Computed values

[r2SCAN+rVV10] FeCo8 in I4/mmm: bulk modulus B = 210 GPa
[r2SCAN] chrysoberyl (beryllium aluminum oxide): bulk modulus B = 236 GPa; vs experiment: bulk modulus 242 GPa (olivine, single crystal, 300 K, isothermal, K' fixed at 4, natural sample, high-pressure X-ray diffraction)
[r2SCAN] Zr3CTe in No. 63: bulk modulus B = 132 GPa
[r2SCAN] GaCuMg in No. 38: bulk modulus B = 87 GPa
[r2SCAN] BeCo2B2 in No. 127: bulk modulus B = 269 GPa
[r2SCAN] Sr2Ta2O7 in Cmc21: bulk modulus B = 125 GPa
[PBEsol] Mn3Hf in No. 156: bulk modulus B = 215 GPa
[r2SCAN+rVV10] Y5Li3S8 in No. 166: bulk modulus B = 69 GPa
[r2SCAN+rVV10] In9Ir2Cs in No. 191: bulk modulus B = 66 GPa
[r2SCAN+rVV10] NbNd2KO6 in No. 14: bulk modulus B = 68 GPa
[r2SCAN+rVV10] Sc3OsC4 in Immm: bulk modulus B = 208 GPa
[r2SCAN+rVV10] ZnBa2Se3 in No. 62: bulk modulus B = 42 GPa
[r2SCAN+rVV10] Ag2Mg4Sr in No. 136: bulk modulus B = 45 GPa
[r2SCAN] MgAg2SiSe2S2 in No. 5: bulk modulus B = 57 GPa
[r2SCAN] MoSc23Se24S24 in No. 1: bulk modulus B = 55 GPa
[r2SCAN] Ta2HfC3 in No. 164: bulk modulus B = 308 GPa